Computed values

* gas-phase dissociative ionization e⁻ + SiMe3(acac) → SiMe2(acac)⁺ + CH3 + 2 e⁻, acac: acetylacetonato: ωB97M-V//ωB97X-D3(BJ) (remark: not checked against measurements) thermodynamic energy threshold E_thr at 0 K 7.27 eV
* zinc-blende SiC, V_C-O_C complex, most stable geometry for each charge state: r²SCAN (remark: not checked against measurements) transition level ε(+/2+) measured from the VBM 0.95 eV, pressure derivative of the (+2/+1) level position above the valence-band maximum -4 meV/GPa, pressure derivative of the (+2/+1) level depth below the conduction-band minimum 1 meV/GPa
* polar Pca2₁ Hf0.5Zr0.5O2 containing Ni on 9.38% of cation sites together with compensating O-site vacancies on 4.69% of O sites, relaxed lattice parameters and positions (zero stress), one Zr15Hf14Ni3O61 SQS, no configurational averaging: r2SCAN+rVV10 (remark: not checked against measurements) lattice parameter a 5.211 Å, lattice constant b 5.034 Å, unit-cell dimension along the c axis 5.064 Å
* Re at the Σ7 (321)[-111] symmetric tilt grain boundary in bcc Mo, one solute per 0.93 nm² of boundary area: RPBE (remark: the same calculation in r2SCAN missed its lab check) energy change on moving the solute from a substitutional site in bulk Mo to the most stable segregation site -0.34 eV
* an adatom of Y on free-standing monolayer h-BN: rev-vdW-DF2 (remark: the conduction band edge is a weakly bound state; such values missed their lab check) transition level ε(+/2+) measured down from the CBM 5.53 eV, transition level ε(0/+) measured down from the CBM 2.55 eV
* amorphous Ta2O5 film surface with an areal OH density of 4.7/nm², reaction O-H* + Ru(EtCp)(NC4H4) → O-Ru(EtCp)* + pyrrole (Ru(EtCp)(NC4H4) = (ethylcyclopentadienyl)(pyrrolyl)ruthenium), surface cell area 1.27 nm²: r2SCAN+rVV10 (remark: one patch of a glass that a learned potential made; the slab has a lower form) interatomic distance across the newly formed Ru–O bond in the relaxed product 2.17 Å
* InGaZnO4 in #10, V_O-V_In complex, Ga and Zn ordered in rows, charge 0, spin 1/2, on the In site with 6 O at a mean 2.19 Å and the O site with 3 In and 1 Zn at a mean 2.12 Å, about Cs symmetry, nucleus: In with 6 O at 2.12 to 2.28 Å, 3.99 Å from the atom with the most spin, mean of 2 alike: HSE06 (remark: the isotropic part lacks core polarization) ¹¹⁵In hyperfine A-tensor eigenvalue with the smallest absolute value -2.48 MHz, A(¹¹⁵In) principal value (second largest in magnitude) -3.18 MHz, principal ¹¹⁵In hyperfine coupling constant of largest magnitude -3.27 MHz
* baddeleyite-type HfO2, point defect Sr_Hf: r2SCAN with HSE06 band edges (remark: a charge may not be stable; the carriers may be the host's own; a further charge may be stable) most positive stable charge state 2 e
* substitutional Co on Si sites at the (110) twin boundary of MnP-type NiSi, one solute per 0.68 nm² of boundary area: RPBE (remark: not checked against measurements; the fracture surfaces are metastable) Δ(2γ_int) per solute atom in the Rice-Wang model, solute at its most stable site on either fracture surface (negative = embrittling) 0.07 eV
* aqueous [CrCl5(H2O)]²⁻ ion, oct., spin mult. 4: ωB97M-V/SMD//B3LYP-D4 with no outer waters Cr IAO atomic charge 1.21 e, mean IAO partial charge on the Cl ligands -0.67 e, total IAO partial charge of the H₂O ligand 0.12 e, partial charge on the most positive H atom from intrinsic atomic orbital analysis 0.420 e, spin population on Cr 3.01
* clean Si0.75Ge0.25(001)-(2×1) surface of a layer commensurate with the silicon lattice (−1.0% in-plane strain), reaction BH3(g) → BH2* + H* (dissociative adsorption; BH2 goes to the Ge atom and H to the Si atom) at the two atoms of one dimer (bare Si and bare Ge), 2.36 nm² supercell: HSE06-D3(BJ)//r2SCAN+rVV10 (remark: not checked against measurements; one random arrangement of the alloy) adsorption energy prior to reaction, negative for binding -1.80 eV
* 0°-aligned WSe2 homobilayer with a lateral offset midway between those of AbA BcB and AbA CaC stacking, anion sites in capitals, lowest plane first, at a biaxial strain of +4%: LDA (remark: not checked against measurements) stacking energy relative to AbA BcB 22.33 meV per unit cell, vertical distance between the nearest atomic planes of adjacent layers 3.145 Å
* amorphous SiO2 with 4.1 OH per nm², band of the rock of CH3 bonded to Si (mixed with the antisymmetric Si-C stretch of CH3 bonded to Si; the 3rd highest in wavenumber of 3 such; 3 modes per cell) at the reacting site after the step O-H* + SiMe3(OEt) → O-SiMe3* + EtOH, 1.5 nm² cell: PBEsol (remark: such values missed their lab check in r2SCAN+rVV10; one small patch, and a learned potential made the glass; the product may have lower forms) intensity-weighted average harmonic wavenumber 669 cm^-1
* gas-phase ion-pair dissociation e⁻ + HfCl2(NH2)2 → HfCl(NH2)2⁺ + Cl⁻ + e⁻: r2SCAN-D4//ωB97X-D3(BJ) (remark: not checked against measurements) thermodynamic energy threshold E_thr at 0 K 8.25 eV
* ordinary Zn–O bond in the vicinity of the interface of amorphous HfO2 on amorphous InGaZn4O7, 1.9 Å into the amorphous InGaZn4O7 from interface 2, total charge 0, reaction: Zn-O + H2 → Zn-H + H-O: RPBE (remark: one path at one site in one model; may include a change elsewhere in the stack; not checked against measurements) ΔEIS vs. neutral site + H2(g) 0.57 eV, ETS − E(site⁰) − E(H2, gas) 1.36 eV, relative energy of the final state (zero: separated neutral site and H2 gas molecule) 1.10 eV
* gas-phase bond cleavage in GeHCl⁻ yielding GeH + Cl⁻: ωB97M-V//ωB97X-D3(BJ) (remark: not checked against measurements) dissociation energy at 0 K 1.69 eV
* gaseous GaClBr⁻, singlet, anion of: bromochlorogallium: ωB97X-D3(BJ) harmonic frequency 1 of 3 (lowest to highest) 95 cm^-1, harmonic frequency 2 of 3 (lowest to highest) 193 cm^-1, harmonic frequency 3 of 3 (lowest to highest) 272 cm^-1
* bare Ru(0001), reaction SiMe3Cl → SiMe3* + Cl* (SiMe3Cl = chlorotrimethylsilane), 1.01 nm² cell, gas at 10 Pa: transition-state theory on rev-vdW-DF2//r2SCAN+rVV10 (remark: this method missed its lab check on sticking probabilities; with estimated vibrations) log10 of the net rate per site in s⁻¹ at 150 °C, for this reaction in the absence of competing ones 1.1, log10 of the net rate per site in s⁻¹ at 250 °C, for this reaction in the absence of competing ones 0.9, log10 of the net rate per site in s⁻¹ at 350 °C, for this reaction in the absence of competing ones 0.8, log10 of the net rate per site in s⁻¹ at 450 °C, for this reaction in the absence of competing ones 0.1
* Cl_S–V_S complex with both defects in the same S plane of free-standing monolayer 2H-MoS2: r2SCAN+rVV10 (remark: such values missed their lab check) transition level ε(0/+) measured from the VBM 0.62 eV, transition level ε(0/+) measured down from the CBM 1.15 eV, absolute (+1/0) transition level (vacuum level = 0) -5.54 eV, transition level ε(-/0) measured from the VBM 1.70 eV, transition level ε(-/0) measured down from the CBM 0.06 eV, absolute (0/-1) transition level (vacuum level = 0) -4.46 eV
* WSe2 (2H polytype, P63/mmc) containing 6.7×10²⁰ As atoms per cm³ on 2.08% of its Se lattice sites, periodically doped bulk layered solid, neutral dopants, cell held at the pristine r2SCAN+rVV10 size and shape, no spin-orbit interaction: LAK on r2SCAN+rVV10 geometries (remark: the same calculation in HSE06 missed its lab check) calculated Δ(EC − EV) on doping for the host-like band edges -0.056 eV
* Si(100)-(2×1), with one Cl on each dimer atom, etch step (*Si)SiCl3 + Cl(g) → *Si• + SiCl4(g) (Cl• breaking the last Si-Si back bond; once the site has reacted with 2 Cl2), 1.18 nm² cell: r2SCAN+rVV10 (remark: includes the strain of a crowded layer; without the halogen atom's spin-orbit coupling) change in zero-point energy from the separated reactants to the transition state 0.00 eV, change in zero-point energy on adsorption, before reaction 0.01 eV, zero-point vibrational energy correction to the overall reaction energy, separated reactants to separated products 0.02 eV
* amorphous Ga2O3, Ga atom (bonded to 4 O; 3.67 Å from the defect) at an O vacancy holding one H (charge -1; as H on metal; the missing O was bonded to 4 Ga; nearest metals Ga at 1.2 Å, Ga at 1.5 Å, Ga at 3.2 Å, Ga at 3.4 Å and Ga at 3.4 Å): r²SCAN (remark: such values missed their lab check; a learned potential made the glass; metals trap two of the electrons, and in HSE06 such forms are almost never as stable as charge +1) C_Q (e²qQ/h) of ⁷¹Ga 15.1 MHz, EFG asymmetry parameter η 0.76
* polar Pca2₁ HfO2 containing Gd on 6.25% of cation sites together with compensating O-site vacancies on 1.56% of O sites, (001) growth plane, 0% biaxial strain, disorder represented by a single quasi-random Hf30Gd2O63 supercell: r²SCAN (remark: not checked against measurements) lattice parameter a 5.267 Å, lattice constant b 5.049 Å, unit-cell dimension along the c axis 5.092 Å
* Ti(CH3CH(CH3)O)3(CH3C(CH3)O) adsorbed on N/Ti-terminated TiN(100): rev-vdW-DF2 net charge of the adsorbed species by Bader analysis -1.02 e, ΔΦ_ads at an area of 1.34 nm² per adsorbate -0.06 eV, upper end of the adsorbate's harmonic vibrational spectrum 3075 cm^-1